First-principles data

Li14Cd4O9 (space group C2/m)
functional: r²SCAN
CBM effective mass: 0.73 m₀

anti-CdI2-type Ti2O
functional: r²SCAN+rVV10
width of the photon-energy range with indefinite permittivity: 0.00 eV
CIELAB chroma: 6
L*: 76
redness (a*): 0.00
b* value: 6
lowest plasma energy ħω_p over all polarisations: 3.21 eV

PbBO2F (space group P21, No. 4)
functional: r²SCAN
total magnetic moment per atom: 0.00 μ_B/atom

Nd2TiN2S2 (space group I4/mmm)
functional: r²SCAN
ε∞: 10.41
wavenumber of the softest optical phonon: -211 cm-1
highest Γ-point phonon frequency including LO–TO splitting: 606 cm-1
maximum principal refractive index n_max: 3.36
maximum principal-axis Born charge Z* for Ti: 9.61 e

CsInSiS4 (space group I222)
functional: r²SCAN+rVV10
total magnetic moment per atom: 0.00 μ_B/atom

Cs2CaTe2 (space group Ibam, No. 72)
functional: r²SCAN+rVV10
total magnetic moment per atom: 0.00 μ_B/atom

PtGa (space group P213)
functional: PBEsol with the coupling to phonons
electronic heat capacity coefficient γel: 1.21 mJ/(mol K²)

B2O3 (space group P61, No. 169)
functional: r²SCAN
low-frequency dielectric constant: 6.8
measured: B2O3 (amorphous): static permittivity = 3.2 (trace sodium oxide impurity)